DFT results

compound & space group & functional & remark & result \\
\hline
Al5P2As3 & R3m & GGA-PBEsol & - & K$_0$ 78 GPa \\
Au$_4$Mo & R$\bar{3}$m, #166 & MACE-MPA-0 (machine-learned potential) & - & cell volume per atom 17 A^3/atom \\
CGeSi & C2/m & GGA-PBEsol & - & calculated band-gap energy 0.0 eV \\
ordered Hg$_{0.6}$Zn$_{0.4}$Se & R3m, #160 & GGA-PBEsol & doubtful & phonon thermal conductivity along the c-axis at 300 K 0.433 W/m-K \\